{"formula": "isolated system of one neutral titanium atom and one neutral rhenium atom", "case": "lowest electronic state found, head-on collision, by centre-of-mass energy", "xc": "scalar-relativistic ωB97M-V", "remark": "not checked against measurements", "r_min at 300 eV [Å]": 0.839, "r_min at 1000 eV [Å]": 0.625, "r_min at 3000 eV [Å]": 0.4474}